Calculated properties

Interstitial vanadium diffusion in TaC (#225) was studied in RPBE on r²SCAN geometries (remark: not checked against measurements), where its migration barrier in all three dimensions equals 0.92 eV and its transition-state solution energy of V, highest saddle, vs. elemental bulk V equals 8.50 eV.

Vacancy-assisted cadmium migration in HfC (#225) (occupying the C lattice site, associated with a missing C atom) was studied in optB86b-vdW on r²SCAN geometries (remark: not checked against measurements; activation energies built on it missed their lab check), where its migration barrier in all three dimensions equals 3.79 eV and its E_saddle,max (solute hops) − E_min (solute–vacancy pair) equals 2.45 eV.

Within optB86b-vdW on r²SCAN geometries, interstitial rhenium (Reᵢ) diffusion in Ti₂AlC (#194) (remark: not checked against measurements) is found to have an in-plane migration barrier, (001) plane of 0.75 eV, an upper limit on the migration energy for diffusion in all three dimensions of 6.70 eV and a transition-state solution energy of Re, highest saddle, vs. elemental bulk Re of 2.44 eV.

Within PBEsol on r²SCAN geometries, vacancy-assisted lithium migration in HfB₂ (#191) (occupying the Hf lattice site, associated with a missing Hf atom) (remark: not checked against measurements; activation energies built on it missed their lab check) is found to have an in-plane migration barrier, (001) plane of 5.03 eV, an upper limit on the migration energy for diffusion in all three dimensions of 8.98 eV and an E_saddle,max (solute hops) − E_min (solute–vacancy pair) of 1.47 eV.

Interstitial palladium (Pdᵢ) diffusion in Mo₂C (#60) (lattice constants a < c < b) was studied in optB86b-vdW on r²SCAN geometries (remark: not checked against measurements), where its migration energy along [001] equals 0.83 eV, its migration barrier in all three dimensions equals 1.87 eV and its transition-state solution energy of Pd, highest saddle, vs. elemental bulk Pd equals 6.01 eV.

the silicon vacancy on the silicon-terminated (101) face of LaSi₂ in the ThSi₂ structure (ideal bulk-truncated surface) was studied in PBEsol (remark: the same calculation in r2SCAN missed its lab check on pure metals' adatoms; its lowest form is 2 × Si vacancy plus Si adatom; a lower form of the defect may exist; may not be converged with the cell's size; another, rearranged cut of this plane is lower; this ideal face wouldn't be stable in equilibrium), where its migration barrier along [010] equals 1.39 eV, its energy barrier for migration parallel to [010] from the lowest metastable minimum on the path equals 1.13 eV and its energy difference ΔE (saddle point minus unreconstructed defect) for the [010] migration path equals 0.88 eV.

Interstitial germanium (Geᵢ) diffusion in zircon (ZrSiO₄) (path: the lowest for long-range travel along one line, charge +4) was studied in PBEsol (remark: depends on the cell's size; not checked against measurements), where its migration barrier equals 0.99 eV.

Within r²SCAN, vacancy-assisted hafnium migration in Re (#194) (occupying the Re lattice site, associated with a missing Re atom) (remark: not checked against measurements) is found to have an in-plane migration barrier, (001) plane of 1.68 eV, an upper limit on the migration energy for diffusion in all three dimensions of 1.77 eV, an E_saddle,max (solute hops) − E_min (solute–vacancy pair) of 0.13 eV and a solute–vacancy binding energy (positive = attractive) of 0.54 eV.

Within r²SCAN, diffusion of the pair of substitutional Cl and a vacancy on Si sites along the (011) twin boundary in C54 TiSi2 (a shortest, c longest) (remark: not checked against measurements) is found to have a migration barrier along [100] of 2.54 eV, a migration barrier along [011̄] of 2.22 eV, a migration barrier along the easiest direction, referenced to bulk of 1.06 eV and a migration barrier in the easiest direction minus the bulk's, plus the segregation energy of -0.04 eV.

Interstitial gold (Auᵢ) diffusion in V₂AlC (#194) was studied in PBEsol on r²SCAN geometries (remark: not checked against measurements), where its in-plane migration barrier, (001) plane equals 0.30 eV, its upper limit on the migration energy for diffusion in all three dimensions equals 8.44 eV and its transition-state solution energy of Au, highest saddle, vs. elemental bulk Au equals 3.25 eV.

Vacancy-assisted rhenium migration in NbSi₂ (#180) (occupying the Nb lattice site, associated with a missing Nb atom) was studied in PBEsol on r²SCAN geometries (remark: not checked against measurements; activation energies built on it missed their lab check), where its migration energy along [001] equals 5.30 eV, its upper limit on the migration energy for diffusion in all three dimensions equals 5.43 eV and its E_saddle,max (solute hops) − E_min (solute–vacancy pair) equals 5.30 eV.

Interstitial copper (Cuᵢ) diffusion in RhSi (#62) (cell setting with b < a < c) was studied in r²SCAN (remark: not checked against measurements), where its migration energy along [010] equals 1.04 eV, its in-plane migration barrier, (100) plane equals 1.55 eV, its migration barrier in all three dimensions equals 1.83 eV and its transition-state solution energy of Cu, highest saddle, vs. elemental bulk Cu equals 2.97 eV.

Within r²SCAN, interstitial rhodium (Rhᵢ) diffusion in Ti₅Si₃ (#193) (remark: not checked against measurements; a structure wasn't relaxed in its final electronic state) is found to have a migration energy along [001] of 0.64 eV, a migration barrier in all three dimensions of 2.63 eV and a transition-state solution energy of Rh, highest saddle, vs. elemental bulk Rh of 0.90 eV.

Mn migration by the interstitial mechanism in zinc-blende GaP (F-43m) (path: the lowest for long-range travel, charge +2) was studied in PBEsol (remark: not checked against measurements), where its migration barrier equals 0.92 eV, its pressure derivative of the migration barrier, dE_m/dP equals 4.3 Å³, its rate of change of the diffusion barrier with equibiaxial tensile strain in the (001) plane equals -25 meV/%, its min. dE_m/dε over orientations (uniaxial stress ∥ [110], tensile ε > 0) equals -19 meV/% and its maximum strain derivative of the migration barrier over orientations, uniaxial stress along [110] (tensile strain positive) equals -6 meV/%.

Within PBEsol on r²SCAN geometries, vacancy-assisted antimony migration in RuAl (#221) (begun from Sb on an Ru site and an Ru vacancy, lowest pair configuration with Sb relocated to an Al site) (remark: not checked against measurements; an upper bound; activation energies built on it missed their lab check) is found to have a migration barrier in all three dimensions of 2.91 eV and an E_saddle,max (solute hops) − E_min (solute–vacancy pair) of 1.87 eV.

Within r²SCAN, vacancy-assisted iron migration in OsAl (#221) (occupying the Os lattice site, associated with a missing Os atom) (remark: not checked against measurements; an upper bound; activation energies built on it missed their lab check) is found to have a migration barrier in all three dimensions of 2.90 eV and an E_saddle,max (solute hops) − E_min (solute–vacancy pair) of 2.24 eV.